With OFR2, we obtain for Ag2CdSiS4 [Pmn21] (remark: doubtful: it includes the strain energy of another functional's geometry) a heat of formation of -0.5 eV atom⁻¹.